First-principles data

When Sb hopping along Si³⁺-O-Si⁴⁺ at a thick rough Si(001)/SiO2 interface, model E (across 7: Si-O-Si 129°) is calculated with HSE06, the formation energy with the atom's chemical potential taken in crystalline Si is 2.46 eV and the migration energy is 1.10 eV. When the P diffusion step at the (001) Si/SiO2 boundary (structure B, path Si³⁺→O→Ge-substituted Si³⁺ site, across #6, Si-O-Si = 137°) is calculated with PET-MAD (a learned potential), the formation energy with the atom's chemical potential taken in crystalline Si is 4.42 eV and the reaction energy of the hop is -0.145 eV.